[HSE06+D3(BJ)//r²SCAN+rVV10] Ni_n cluster (n = 2) adsorbed on a 1T-phase PtSe2 monolayer, adsorbed without reacting with the surface (remark: the same calculation in r2SCAN+rVV10 missed its lab check; rests on an intact structure that is metastable against reacting with the surface): flat-lying to heaped or upright conversion energy = 0.51 eV